DFT results

| Compound | Symmetry | Method | Result |
|---|---|---|---|
| SnTcO4 | I41md | HSE | maximum magnetic moment on an individual atom 1.74 μ_B; μ_0M 0.00 T; energy of the lowest non-ferromagnetic order relative to the ferromagnetic state -84 meV per magnetic atom |
| Mn3 W1 | Cmcm, no. 63 | r²SCAN | maximum magnetic moment on an individual atom 3.56 μ_B; μ_0M 0.34 T; spin polarization ratio at the Fermi energy (absolute value) 43 %; energy of the lowest non-ferromagnetic order relative to the ferromagnetic state -62 meV per magnetic atom |